r²SCAN+U+rVV10 predicts that Ca2Cl8MnSr (P2/m, no. 10) has a mean spins with what they induce (Mn) of 5 μB.
DFT (r2SCAN) gives NiRh4 (Immm, no. 71) a mean spins with what they induce (Ni) of 0.99 μB.
DFT (r2SCAN) predicts that BCCoHf (P4/nmm, no. 129) has a mean spins with what they induce (Co) of 0.10 μB.
r²SCAN+U gives As2BaFeO8 (C2/m, no. 12) a mean spins with what they induce (Fe) of 4 μB.